DFT results

optB88-vdW//rev-vdW-DF2 predicts that AlH(CH3)2 adsorbed on Al-terminated Al3Ti(110) precovered with 8.6 CH3 per nm² (1.4 nm² cell) (remark: the same calculation in rev-vdW-DF2 missed its lab check on clean surfaces; an adsorbed state may be short-lived; the layer has a lower arrangement that the search missed; the layer is metastable) has an energy of adsorption (negative = exothermic) of -0.62 eV.